Computed values

Calculations on Ruddlesden-Popper Sr2TiO4 (space group I4/mmm) with HSE06's gap, shifted by Allen-Heine-Cardona theory (r2SCAN) and a learned potential's expansion (of a structure that only it relaxed) yield a band gap at 300 K, with r2SCAN's phonons of 3.04 eV.